According to detailed balance with unit sticking on RPBE//rev-vdW-DF2, Al(C2H5)F2 adsorbed on the (100) facet of NiAl with Al as the terminating layer (remark: the same calculation in rev-vdW-DF2 missed its lab check on binding energies) has a log10 of the desorption rate constant in s⁻¹ at 200 °C of -1.0, a log10 of the desorption rate constant in s⁻¹ at 300 °C of 2.2 and a log10 of the desorption rate constant in s⁻¹ at 400 °C of 4.5.
At the r2SCAN+rVV10 level, a Si atom (in BrH2Si; bonded to 2 H and Br, and to 3 Cu of the surface) of reacted SiH2Br2 (split into BrH2Si (on Cu) and Br (on Cu)) on bare Cu(111) (coverage 1.14 per nm²) (remark: other products may be lower) shows a smallest bond length d(Si–H) of 1.48 angstrom, a max. Si-H bond distance of 1.57 angstrom, a bond length d(Si-Br) of 2.32 angstrom, a shortest Si–Cu_surf bond distance of 2.31 angstrom, a maximum Si–Cu bond distance to the substrate of 2.51 angstrom and a vertical position with respect to the top non-H surface atom prior to adsorption of 1.9 angstrom.
At the B3LYP-D4/C-PCM level, TS1 (aqueous Si–Ge cleavage by NH2O⁻, Si(GeH3)3-GeH3 cluster model of SiGe) (3 further explicit waters, etchant at 1 mol/L, associative path; at this point: Si-O forms) shows a Si–Ge(leaving group) distance of 2.385 angstrom, a magnitude of the imaginary wavenumber of 76 cm-1, a silicon–oxygen separation along the forming bond of 2.459 angstrom and an entering group–reaction centre–leaving group angle of 80 deg.
At the HSE06 level, H interstitial near the Si3N4–Si(111) interface (5.4 Å into the amorphous Si3N4 from interface 1, bonded to 1 N at charge +1, bonded to 1 Si at charge -1, Fermi level at the VBM of Si, against H2 molecules) (remark: one site in one model; not checked against measurements) shows a formation energy, charge state +1 of 0.07 eV.
At the HISS level, a near-interface Ga dangling bond with three As back-bonds at Al2O3/In0.5Ga0.5As(110) (1.2 Å into the In0.5Ga0.5As from interface 1, the upper (110) face of In0.5Ga0.5As against Al2O3, total charge +1, reaction: Ga-H + H in a bond of the channel → bare Ga + H2) (remark: one path at one site in one model; the bonds that change differ from those named; the reactants have a lower arrangement; not checked against measurements) shows an initial state energy (EIS) with respect to the isolated neutral DB, gaseous H2 and a hole at the In0.5Ga0.5As valence band edge of -0.55 eV.
According to HSE06, V_Ga close to the coherent Al0.5Ga0.5N/GaN(0001) heterointerface, Al0.5Ga0.5N strained to GaN (1.6 Å into the Al0.5Ga0.5N from interface 1, the Ga face, (0001), of GaN against Al0.5Ga0.5N, at a site bonded to 4 N) (remark: one site in one model; this method missed its lab check) has a 14N isotropic hyperfine interaction at the main spin-bearing atom, charge state -2 of 34.7 MHz.
At the PBEsol level, the band of the antisymmetric Hf-O stretch of O bonded to three Hf and Mo (mixed with the Hf-O stretch of OH bonded to two Hf; the higher in wavenumber of 2 such; one mode per cell) at the reacting site after the step O-H* + MoF6 → O-MoF5* + HF on hydroxylated m-HfO2(-111) surface (OH coverage: 2.3 nm⁻² terminal, 2.3 nm⁻² bridging) (1.3 nm² cell) (remark: not checked against measurements; other bonds also changed, which the equation doesn't show; the product may have lower forms; less sure, as it couples to atoms that were held) shows an infrared intensity I⊥ (per cell, field perpendicular to the surface plane) of 9.6 km/mol.
According to r2SCAN, an O atom (bonded to 3 Ga; 3.18 Å from the defect) at an O vacancy (charge +2; the missing O was bonded to 3 Ga; nearest metals Ga at 1.6 Å, Ga at 2.4 Å, Ga at 3.1 Å, In at 3.3 Å and Ga at 3.6 Å) in indium gallium oxide (amorphous, 1 In per 5 Ga) (remark: not checked against measurements; a learned potential made the glass; includes a lasting rearrangement of the glass; without the cell's charged background, about 0.2 eV higher per unit of positive charge; with the core hole its sign may differ) has an initial-state contribution to the O 1s binding energy shift from the average over O atoms in the defect-free film of 0.50 eV and an initial-state O 1s core-level shift (CLS) from the same atom's binding energy in the pristine structure of -0.32 eV.
At the HISS level, a •N≡Ga3 center near the SiO2 interface with polar Al0.25Ga0.75N surfaces (0.9 Å into the Al0.25Ga0.75N from interface 2, the N face, (000-1), of Al0.25Ga0.75N against SiO2, total charge 0, reaction: N-H → bare N + H on a nearby anion) (remark: one path at one site in one model; not checked against measurements) shows an activation barrier in the forward direction of 1.31 eV, an activation energy of the reverse reaction of 0.48 eV and an energy change of the reaction (products minus reactants) of 0.83 eV.
At the transition-state theory on RPBE//r2SCAN+rVV10 level, the reaction N-H* + SiH3Cl → N-SiH3* + HCl (first ligand exchange) on β-Si3N4(0001) with respective NH2 and NH surface densities of 6.0 and 6.0 nm⁻² (1.50 nm² cell) (remark: r2SCAN+rVV10 missed its lab check on barriers) shows a log10(r/s⁻¹) per free site from the gas at 1 Torr and 100 °C of -12.6, a log10(r/s⁻¹) per free site from the gas at 1 Torr and 200 °C of -9.8, a log10(r/s⁻¹) per free site from the gas at 1 Torr and 300 °C of -7.9 and a log10(r/s⁻¹) per free site from the gas at 1 Torr and 400 °C of -6.5.
At the DD-RSH-CAM level, Re incorporated on the B sublattice (ReB) in cubic BAs shows a nearest-neighbor Re-As distance (charge state 0) of 2.28 angstrom and a distance of the Re atom from the lattice site, charge 0 of 0.04 angstrom.
At the r2SCAN-D4//ωB97X-D3(BJ) level, the product complex of the gas-phase abstraction Ir(EtCp)(CO)2 + O → Ir(cyclo[C(CHCH3)CHCHCHCH])(CO)2 + OH (triplet) (remark: not checked against measurements) shows a relative enthalpy at 298 K (vs. separated reactants) of -164.3 kJ mol⁻¹.
At the PBEsol on HSE06 geometries level, Ag incorporated on the Ti sublattice (AgTi) in rutile TiO2 (charge -2, spin 1/2, about C2h symmetry, nucleus: Ti with 6 O at 1.87 to 2.05 Å, 3.49 Å from the atom with the most spin, mean of 2 alike) (remark: hardly checked against measurements for such a metal) shows a ⁴⁷Ti Fermi contact term a_iso of 0.12 MHz and an axial component of the ⁴⁷Ti hyperfine tensor, (A∥ − a_iso)/2 of -0.51 MHz.
At the transition-state theory with Eckart tunneling on PW6B95-D3(BJ)//ωB97X-D3(BJ) level, the gas-phase protolysis Sc(MeCp)3 + HCOOH → Sc(HCOO)(MeCp)2 + MeCpH (MeCpH: 1-methylcyclopentadiene) (remark: the same calculation in ωB97M-V missed its lab check on rates; overstated, as the saddle lies below the reactants) shows a log₁₀[k∞(100 °C)/(cm³ molec⁻¹ s⁻¹)] of -10.8, a log₁₀[k∞(200 °C)/(cm³ molec⁻¹ s⁻¹)] of -11.7, a log₁₀[k∞(300 °C)/(cm³ molec⁻¹ s⁻¹)] of -12.2 and a log₁₀[k∞(400 °C)/(cm³ molec⁻¹ s⁻¹)] of -12.6.
According to r2SCAN+rVV10 with HSE06 band edges, Al at an interstitial site (Al_i) in galena (PbS) (remark: a further charge may be stable; a lower state may be missing; this method missed its lab check) has a most positive stable charge of 3 e and a lowest stable charge state of 0.00 e.
At the DD-PBE0 on HSE06 geometries level, the complex formed by B incorporated on the C sublattice and Al incorporated on the Si sublattice (BC–AlSi) in 4H-SiC (P6_3mc, no. 186) (4H polytype, charge +1, spin 1/2, on the hexagonal site of Si and the quasi-cubic site of C, about Cs symmetry, nucleus: Si with 4 C at 1.88 to 1.89 Å, 4.74 Å from the atom with the most spin, mean of 2 alike) (remark: this charge is never the stable one; probably depends on the cell's size; rough, as it's sensitive to the k-mesh; the isotropic part lacks core polarization) shows a ²⁹Si isotropic hyperfine coupling constant of 9.25 MHz and an anisotropic ²⁹Si hyperfine constant b (A∥ = a + 2b) of -1.93 MHz.
At the r2SCAN level, interstitial N in Co (Fm-3m) (108-site supercell) (remark: not checked against measurements; r2SCAN overstates cobalt's moment) shows an energy gain over off-centre nitrogen on a vacant cobalt site, with any replaced atom transferred to the bulk of 1.12 eV.
At the transition-state theory on rev-vdW-DF2//r2SCAN+rVV10 level, the reaction Bi (adatom) + Si (top layer) → Bi (top layer) + Si (adatom) (an adatom's exchange into the top layer) on clean Si(001)-2×1 (2.36 nm² cell) (remark: not checked against measurements) shows a log10 of the rate constant in s⁻¹ at 400 °C of 5.1, a log10 of the rate constant in s⁻¹ at 600 °C of 7.0, a log10 of the rate constant in s⁻¹ at 800 °C of 8.1 and a log10 of the rate constant in s⁻¹ at 1000 °C of 8.9.
According to PBEsol ΔSCF on HSE06 geometries, a Si atom (bonded to 4 O at 1.60 to 1.68 Å; 3.9 Å from the defect's centre; 2.6 Å into the amorphous SiO2 from the SiO2/Hf0.5Zr0.5O2 interface nearest the channel's lower face) at interstitial H (charge +1; 2.8 Å into the amorphous SiO2 from the SiO2/Hf0.5Zr0.5O2 interface nearest the channel's lower face) in a stack of Hf0.5Zr0.5O2/SiO2 on Si(001) (remark: atoms' shifts narrowly missed their lab check; one small model of the interface; a final state kept from drawing electrons into an empty level; the frozen core made Si's shifts 12% too large in test molecules; includes this model's interface dipole) has a ΔBE(Si 2p) vs. the interior mean of defect-free Si of 4.47 eV, an initial-state term of the Si 2p XPS chemical shift, measured from the mean peak position within the Si layer of the defect-free model of 2.49 eV and a Si 2p final-state shift, referenced to the mean peak position in the interior of the pristine Si of 1.98 eV.
According to binary-encounter-Bethe (BEB) theory on G0W0 levels//ωB97X-D3(BJ), gaseous TeH(NEt2) (name: (diethylamido)hydridotellurium) (remark: not checked against measurements) has an electron-impact TICS at 10 eV of 0.827 Å², an electron-impact TICS at 12 eV of 1.89 Å², an electron-impact TICS at 15 eV of 4.29 Å², an electron-impact TICS at 20 eV of 8.88 Å², an electron-impact TICS at 30 eV of 15.2 Å² and an electron-impact TICS at 50 eV of 19.7 Å².
At the rev-vdW-DF2 level, a 4-atom Nb cluster on α-cristobalite SiO2(101) with 4.9 F per nm² (lowest form found, unreacted with the surface) (remark: the same calculation in r2SCAN+rVV10 missed its lab check; rests on an intact structure that is metastable against reacting with the surface; the program warned about an electronic state) shows a per-atom atomisation energy of the adsorbed cluster into gas-phase atoms, leaving the clean slab of 4.24 eV.
At the rev-vdW-DF2 level, a single gallium atom in place of N in the top plane of the TiN (100) surface (Ga relaxes off the site) (remark: this method missed its lab check on pure metals; run without spin, though it may be magnetic) shows a N→Ga substitution energy, Ga from gaseous GaH3 minus 3/2 H2, N to gaseous NH3 minus 3/2 H2 of 0.70 eV and an energy of the impurity at this site relative to the same kind of site 4.3 Å deep (negative means more stable here) of -4.46 eV.
At the ωB97X-D3(BJ) level, the product complex (PC) for the ligand exchange GaF3(g) + BBr3(g) → GaBrF2(g) + BBr2F(g) (singlet) shows a gallium–fluorine distance for the bond that the reaction cleaves of 2.27 angstrom, a Mayer bond order of the Ga–F bond broken in the reaction of 0.14, a boron–bromine distance for the bond that the reaction cleaves of 3.58 angstrom, a Mayer bond order of the B–Br bond broken in the reaction of 0.04, a gallium–bromine distance for the bond that the reaction forms of 2.25 angstrom and a gallium-bromine bond order from Mayer analysis for the bond that the reaction forms of 1.11.
According to LAK ΔSCF on r2SCAN geometries, a Zn atom (with a share of the trapped electrons; neighbours O at 1.95, 1.96 and 2.01 Å; nearest metal In at 2.77 Å; 2.07 Å from the defect) at an O vacancy (charge 0; the missing O was bonded to 2 In and 2 Zn; nearest metals In at 1.7 Å, Zn at 1.9 Å, Zn at 2.1 Å, In at 2.9 Å and Zn at 3.2 Å) in amorphous In-Zn oxide (In:Zn = 1:5) (remark: not checked against measurements; a learned potential made the glass; it may ionize in a larger cell) has a Zn 2p chemical shift in binding energy, referenced to the average of all Zn sites in the defect-free film of -0.06 eV.
According to rev-vdW-DF2 with HSE06 band edges, Au at an interstitial site (Au_i) in ordered Hf0.5Zr0.5O2 (Cmmm, no. 65) (with the pure elements as reservoirs) (remark: a lower state may be missing; not checked against measurements) has a formation energy ΔEf with the Fermi level at the center of the bandgap of 4.57 eV and an energetically most favorable charge state, Fermi level halfway between VBM and CBM of 1 e.
According to ωB97M-V/SMD//B3LYP-D4, the second transition state in the aqueous cleavage of the Si-O bond of Si(OH)2-O in the ring Si(OH)2O(SiH2O)2 (a cluster model of strained SiO2) by HF with H3PO4 (3 further explicit waters, etchant at 1 mol/L, its parts already together, associative path; at this point: Si-O breaks and H transfer) has a Wiberg index of the scissile Si–O bond to the leaving group of 0.37, an intrinsic atomic orbital (IAO) charge on the Si center of 1.92 e and an intrinsic atomic orbital (IAO) charge of the departing oxygen of -0.92 e.
According to harmonic transition-state theory on optB88-vdW//rev-vdW-DF2, dissociation of adsorbed CHCHC into adsorbed CHC and CH on the (101) surface of θ-CuAl2, Al/Cu-terminated (remark: the same calculation in rev-vdW-DF2 missed its lab check on barriers) has a log10 of the forward rate coefficient in s⁻¹ at 200 °C of -2.4, a log10 of the forward rate coefficient in s⁻¹ at 300 °C of 0.3, a log10 of the forward rate coefficient in s⁻¹ at 400 °C of 2.2 and a 300 °C reverse rate constant per site at unit coverages, log10(k/s⁻¹) of 7.8.
At the LAK on r2SCAN geometries level, an O atom (bonded to 4 In at 2.11 to 2.19 Å) in amorphous In-Zn oxide (In:Zn = 5:1) (defect-free, quenched sample 3) (remark: such values missed their lab check; a learned potential made the glass; the sign means little, as η is near 1) shows a nuclear quadrupole coupling constant C_Q of ¹⁷O of 1.29 MHz.
At the r2SCAN+rVV10 level, Rh(111) + 4.0 S/nm² (adsorbed on the bare surface) (0.75 nm² cell) (remark: r2SCAN+rVV10's magnetism here may be an artefact; this method missed its lab check on level shifts) shows a work function of 5.31 eV and a ΔΦ relative to the unmodified surface of 0.07 eV.
According to CCSD(T)//ωB97X-D3(BJ), the gas-phase ligand exchange NbH2Cl3 + AlH3 → NbH3Cl2 + AlH2Cl (remark: not checked against measurements) has a reaction enthalpy ΔHr (298 K) of -36.6 kJ mol⁻¹.
According to rev-vdW-DF2 on r2SCAN+rVV10 geometries, the reaction Al-O + HCl → Al-Cl + H-O of one molecule with one Al-O bond in amorphous LaAlO3 (at one 1.73 Å bond picked as typical, with the attacked Al bonded to 4 O, and the leaving O to 2 Al and 2 La at angles of 84°, 118° and 131° to the bond) (remark: the same calculation in r2SCAN+rVV10 missed its lab check on reaction energies; a learned potential made the glass; other bonds change too; the search is unsure in glasses with a metal; the molecule falls apart with no barrier; the attacked bond doesn't fully break; includes a lasting rearrangement of the glass) has an energy of reaction from the separated gas molecule and glass, negative when energetically favored of 0.78 eV.
According to PBEsol on HSE06 geometries, the complex formed by substitutional C and substitutional Bi (CSi–BiSi) in Si-I (charge 0, spin 1/2, about C3v symmetry, nucleus: Bi with 1 C at 2.60 Å and 3 Si at 2.65 Å, part of the defect, 2.6 Å from the atom with the most spin) (remark: the isotropic part lacks core polarization) has a ²⁰⁹Bi isotropic hyperfine parameter a of 5536 MHz and an anisotropic ²⁰⁹Bi hyperfine constant b (A∥ = a + 2b) of 35.2 MHz.